Calculated properties

- amorphous Ga2O3, Ga atom (bonded to 4 O at 1.80 to 1.90 Å) (the lower in coupling of 2 such), defect-free, quenched sample 8: LAK on r²SCAN geometries (remark: such values missed their lab check; a learned potential made the glass; the sign means little, as η is near 1) ⁷¹Ga C_Q 18.5 MHz
- hydroxylated monoclinic HfO2(001), with 7.6 bridging OH per nm², band of the antisymmetric Hf-O stretch of OH bonded to two Hf (mixed with the bend of OH bonded to two Hf; one mode per cell) at the reacting site after the step O-H* + (O)2HfCl2* → (O)3HfCl* + HCl (earlier: HfCl4 binds at O-H and loses Cl as HCl, then the grafted group loses Cl as HCl to another O-H; one surface proton had also moved), 1.1 nm² cell: rev-vdW-DF2 (remark: not checked against measurements; the product may have lower forms; less sure, as it couples to atoms that were held) out-of-plane IR intensity per cell 7.7 km/mol
- Si in Fd3̄m, No. 227, S on Si's site at the 90° Shockley partial, Burgers vector 1/6⟨112⟩, line along ⟨110⟩, glide plane (111), core structure: glide set, with the double-period reconstruction, one defect per 15.4 Å of line: r2SCAN (remark: this method missed its lab check) defect–dislocation binding energy at midgap EF, q = 0 at the core and q = +1 in the bulk, positive for attraction 1.28 eV, Eb to the dislocation (q = 0, Eb > 0 attractive) 1.48 eV
- NbN in P-6m2, Pt on Nb's site: optB86b-vdW on r²SCAN geometries (remark: not checked against measurements) defect formation energy of dissolved Pt, chemical potentials fixed by bulk Pt and bulk Nb 4.56 eV
- wurtzite GaN in P63mc, interstitial Fe, charge +2, 4 unpaired electrons, no free-carrier scattering, 1e20 defects/cm³, averaged over directions: PBEsol (partly with r²SCAN force constants) + T-matrix and Boltzmann transport (remark: the same calculation in r2SCAN missed its lab check on dopants that give free carriers; the defect's scattering is probably a little low; leaves out scattering by the defect's spin or reorientation) relative lowering of the 300 K lattice thermal conductivity 60 %, 300 K thermal resistivity rise due to defects 6.7 m K/kW
- bare rutile GeO2(110), ordered monolayer of the sulfonic acid C12H26O3S (R-SO3H → RSO3* + H*, R = dodecyl, H* on a surface anion): r²SCAN+rVV10 on rev-vdW-DF2 geometries (remark: not checked against measurements; sensitive to the slab's thickness; a small difference, which magnifies errors; at one density or more, not every molecule is bonded to the surface) ΔE per added molecule (3.74 → 4.20 molecules/nm², ΔE < 0 favorable) -0.7 eV
- N_Si close to the HfO₂–Si(001) interface, 8.2 Å deep in Si, interface 2, bottom Si(001)/HfO₂ interface: HSE06 (remark: one site in one model; shallow levels aren't counted) stable charge state q for EF = EV (Si) 1 e, stable charge state at the Si CBM -1 e
- migration of the N atom deeper into NbSi₂ at its Si-terminated (101̄2) surface, N coverage 1.0 atoms/nm², from the most stable surface site to the most stable subsurface site up to 2.15 Å deep: r²SCAN+rVV10 on rescaled rev-vdW-DF2 geometries (remark: not checked against measurements) zero-point-exclusive overall barrier height 2.00 eV
- cyclo[CH(SiCl)CHCHCHCH]* dissociating to (Cp)* + SiCl* on the molybdenum/silicon-terminated tetragonal MoSi₂(110) surface: RPBE//rev-vdW-DF2 activation energy from the adsorbed reactant 0.69 eV
- α-Al2O3 in R-3c, Hf on Al's site next to interstitial O, charge +2, spin 1/2, about C1 symmetry, nucleus: Hf with 7 O at 1.98 to 2.45 Å, part of the defect, 2.45 Å from the atom with the most spin: HSE06 spin density integrated over the atom's Voronoi cell -0.003 electrons, integrated d spin density inside the atomic PAW sphere -0.002 electrons
- vapor-phase ligand metathesis of Ti(CH₃)Cl₃ with BCl₃ giving TiCl₄ and BCl₂CH₃: CCSD(T)//ωB97X-D3(BJ) (remark: not checked against measurements) heat of reaction ΔH at 298 K -96.8 kJ/mol
- SiHCl₃* → SiHCl₂* + Cl* (MnP-type RhSi(011), b < a < c, Si-terminated, precovered with 12.6 Si nm⁻²), cell cross-section 1.58 nm^2: RPBE//rev-vdW-DF2 (remark: the search may have missed a lower arrangement of the layer; the saddle is mainly another motion than the bond's breaking; the reactant is unbound in this method, so this means little) activation energy from the adsorbed reactant 0.76 eV
- ruthenium silicide RuSi in Pm3̄m, No. 221, compressed along the [111] axis, cell otherwise free to relax: RPBE σ_true (compression positive) at compressive strain ε = 0.8% 1.46 GPa, σ_true (compression positive) at compressive strain ε = 2% 3.97 GPa, σ_true (compression positive) at compressive strain ε = 4% 10.0 GPa, σ_true (compression positive) at compressive strain ε = 6% 18.9 GPa, σ_true (compression positive) at compressive strain ε = 8% 31.1 GPa, σ_true (compression positive) at compressive strain ε = 10% 46.8 GPa
- CH₃ adsorbate on Ir(211) precovered with acetylacetonate (acac) at an areal density of 1.6 nm⁻², 1.82 nm² cell, acac: acetylacetonate: rev-vdW-DF2 (remark: the layer has a lower arrangement that the search missed; the search may have missed a lower arrangement of the layer) d_min(C–Ir), adsorbate C to surface Ir 2.08 angstrom, intra-adsorbate C–H bond length 1.10 angstrom
- bare α-quartz SiO₂(0001), dangling bonds closed as Si–O–Si bridges, etch step (*O)3SiF + H2O(g) → (*O)2SiF(OH) + *OH (H2O breaking the Si-O back bond; once the site has reacted with 1 HF), supercell cross-section 1.44 nm²: HSE06-D3(BJ)//r²SCAN+rVV10 with a ωB97M-V cluster correction (remark: r2SCAN+rVV10 missed its lab check on barriers) E(TS) − E(adsorbed reactants) 1.42 eV, transition state energy ETS referenced to the free reactants 1.15 eV, reverse barrier height 1.03 eV, effective barrier (largest energy rise from an earlier to a later state along the pathway) 1.42 eV
- hydroxylated (1̄11) surface of monoclinic ZrO₂ with 4.5 bridging OH groups per nm², C atom (bonded to 3 H and C) of intact adsorbed MeCHO, coverage 0.75 × 10¹⁴ cm⁻²: r²SCAN on r²SCAN+rVV10 geometries (remark: a bond of the surface opens) Q_Bader of C (ground state) 0.04 e, final-state partial charge on C from Bader analysis, including the charge of the core hole -1.11 e, Bader electrons gained by the adsorbate upon core-hole creation (overestimates the charge transfer) 0.19
- non-crystalline Hf₂Si₂O₅N₂, reaction Hf-N + H2 → Hf-H + H-N of one molecule with one Hf-N bond, at a typical Hf–N linkage of 2.41 Å, target Hf bonded to 5 O and 3 N, leaving N to 2 Si and 2 Hf, with Hf–N–X angles of 90°, 97° and 129°: PBE0-D3(BJ) on r²SCAN+rVV10 geometries (remark: a learned potential made the glass) calculated zone-center band gap of the bare supercell before adding the molecule 5.32 eV, calculated reactant-state energy gap of the cell at the Gamma point (molecule alongside) 5.29 eV
- Pd at the Mo(110)/TiN(111) coincidence interface with Ti-terminated TiN, area per solute 0.98 nm², supercell with 14:13 surface cells, rotation angle 0.8°, in-plane strains in TiN of 0.2% and -2.7%: RPBE (remark: the same calculation in r2SCAN missed its lab check; an idealized interface, with no sites tried inside the TiN) Rice-Wang ΔW_sep per solute, solute retained on the cleaved Mo surface (< 0 embrittling) -0.55 eV
- HF-mediated Ga–N bond scission in the GaN model cluster Ga(OH)₂(H₂O)-NHGa(OH)₂(H₂O) in water, pathway with the entering group first bound to the metal, at 1 M etchant with 3 more explicit waters: ωB97M-V/SMD//B3LYP-D4 (remark: this method missed its lab check; includes the metal's uptake of water; the metal may hold too few waters; forms with a further bridge, which can be much lower, were left out) Gibbs free energy of the first transition state (Ga-F bond formation) relative to the separated reactants at 25 °C -2.2 kJ/mol
- vapor-phase ligand metathesis of NiCl₂ with In(CH₃)₃ giving Ni(CH₃)Cl and In(CH₃)₂Cl: r²SCAN-D4//ωB97X-D3(BJ) (remark: not checked against measurements) heat of reaction ΔH at 298 K -0.4 kJ/mol
- a-In-Zn-O (cation ratio In:Zn = 1:3), O atom (bonded to 4 Zn; 2.80 Å from the defect) at interstitial H (charge +1; as a hydroxyl; nearest metals Zn at 2.3 Å, Zn at 2.5 Å, Zn at 2.5 Å, Zn at 2.5 Å and In at 2.6 Å): LAK on r²SCAN geometries (remark: such values missed their lab check; a learned potential made the glass) ¹⁷O quadrupolar coupling constant C_Q 1.67 MHz
- amorphous In-Ga-Zn-O (In:Ga:Zn = 1:3:2), Ga atom (neighbours O at 1.86, 1.87 and 1.89 Å; H at 1.53 Å; nearest metal Zn at 2.86 Å; 1.53 Å from the defect) at an O vacancy holding one H (charge -1; as H on metal; the missing O was bonded to 2 Ga and 1 Zn; nearest metals Ga at 1.6 Å, Zn at 1.7 Å, Ga at 1.9 Å, Ga at 2.9 Å and Zn at 3.4 Å): r2SCAN (remark: not checked against measurements; a learned potential made the glass; it may ionize in a larger cell; metals trap two of the electrons, and in HSE06 such forms are almost never as stable as charge +1; without the cell's charged background, about 0.2 eV higher per unit of positive charge; with the core hole its sign may differ) initial-state Ga 1s binding energy relative to the average for gallium in the defect-free film -0.07 eV, ΔEB(Ga 1s, initial state) with respect to the same site in the defect-free cell -0.27 eV
- ZrN in Fm-3m, interstitial Br, most stable site, Br takes a site of N and pushes that atom out, Br next to 4 N and 6 Zr, host N displaced off the lattice sites, Br taken from Br2 gas: r2SCAN (remark: not checked against measurements; the small cell strains the interstitial, raising its energy) dissolution energy neglecting zero-point vibrations 8.88 eV, heat of solution with zero-point correction 8.92 eV
- a-In-Zn-O (cation ratio In:Zn = 5:1), O atom (bonded to 3 In; 3.30 Å from the defect) at interstitial H (charge +1; as a hydroxyl; nearest metals In at 2.7 Å, Zn at 2.7 Å, In at 2.8 Å, In at 2.9 Å and In at 3.2 Å): r2SCAN (remark: not checked against measurements; a learned potential made the glass; includes a lasting rearrangement of the glass; without the cell's charged background, about 0.2 eV higher per unit of positive charge; with the core hole its sign may differ) initial-state O 1s binding energy relative to the average for oxygen in the defect-free film 0.23 eV, ΔEB(O 1s, initial state) with respect to the same site in the defect-free cell -0.05 eV
- the reaction HfHCp(NH)Cl* → HfH(NH)Cl* + (Cp)* on Hf/N-terminated HfN(100): r²SCAN+rVV10//rev-vdW-DF2 (remark: this method puts whole depositions too far uphill) ΔE_rxn (species adsorbed separately) 0.42 eV
- Hf₀.₅Zr₀.₅O₂ in the polar orthorhombic Pca2_1 phase, epitaxial constraint: polar phase (101), biaxial strain +1%, orientation of lowest energy for this phase, 1 SQS, Hf₁₆Zr₁₆O₆₄: r²SCAN+rVV10 average Bader charge of Hf 2.73 e, average Bader charge of Zr 2.69 e, average Bader charge of O -1.36 e
- amorphous In-Ga-Zn-O (In:Ga:Zn = 1:1:2), Ga atom (with a share of the trapped electrons; neighbours O at 1.85, 2.00 and 2.00 Å; nearest metal In at 2.67 Å; 3.93 Å from the defect) at interstitial H (charge -1; as a hydroxyl; nearest metals Zn at 2.5 Å, Zn at 2.6 Å, Zn at 2.6 Å, Zn at 2.6 Å and In at 2.7 Å): HSE06 on r²SCAN geometries (remark: such values missed their lab check; a learned potential made the glass; it may ionize in a larger cell; metals trap two of the electrons, and in HSE06 such forms are almost never as stable as charge +1; includes a lasting rearrangement of the glass) ⁷¹Ga C_Q -32.2 MHz, electric field gradient asymmetry parameter 0.79
- wurtzite AlN in P63mc, Ca on Al's site next to S on N's site, charge +1, spin 1/2, about Cs symmetry, nucleus: N with 4 Al at 1.86 to 1.91 Å, 2.78 Å from the atom with the most spin, mean of 2 alike: HSE06 ¹⁴N isotropic hyperfine coupling constant 3.95 MHz, dipolar hyperfine coupling T of ¹⁴N (A∥ = A_iso + 2T) 3.44 MHz, ¹⁴N quadrupole coupling constant e²qQ/h 0.07 MHz, spin density integrated over the atom's Voronoi cell 0.059 electrons, atomic s spin population ρs (PAW sphere) 0.003 electrons, p-orbital spin population in the atom's PAW sphere 0.045 electrons
- single In adatom on bare CoSi2(111), ending in a Si-Co-Si trilayer: RPBE (remark: the same calculation in r2SCAN+rVV10 missed its lab check on metal adatoms) adsorption energy referenced to the isolated gas-phase atom (negative if bound) -2.668 eV
- surface reaction SiCl₂SiCl₃* → SiCl₃* + SiCl₂* on the Si termination of HfSi(210) indexed with b < c < a: RPBE//rev-vdW-DF2 (remark: the saddle is mainly another motion than the bond's breaking; further bonds break past the saddle) activation energy from the adsorbed reactant 1.02 eV
- zinc-blende GaP, beryllium substituting for gallium (Be_Ga), charge -1, Td symmetry, local vibrational mode: the 3rd highest of 3, mostly of atoms other than the defect's Be, 3-fold degenerate, in a phonon gap: r2SCAN kinetic energy fraction of the mode localised on the largest contributor of the 4 P neighbours at 2.22 Å from the defect Be 0.12, squared amplitude of the normalized mass-weighted eigenvector on a P atom 2.22 Å from the defect Be, 2nd largest of 4 such values 0.11, fraction of the mode's kinetic energy on a P atom 2.22 Å from the defect's Be atom (3rd largest fraction among 4 such atoms) 0.11, 4th highest kinetic energy distribution (KED) fraction among the 4 phosphorus atoms 2.22 Å from the defect's beryllium 0.10, KE(defect Be)/KE(mode) 0.09, kinetic energy distribution (KED) fraction for one gallium atom in the vicinity of the defect 0.04
- amorphous In-Ga-Zn-O (In:Ga:Zn = 1:4:1), Zn atom (bonded to 5 O; 3.19 Å from the defect) at interstitial H (charge -1; as H on metal; nearest metals Ga at 1.7 Å, Ga at 1.8 Å, Ga at 2.7 Å, Ga at 2.9 Å and Zn at 3.2 Å): HSE06 on r²SCAN geometries (remark: such values missed their lab check; a learned potential made the glass; usually not the lowest form at this charge) QCC C_Q for Zn-67 16.3 MHz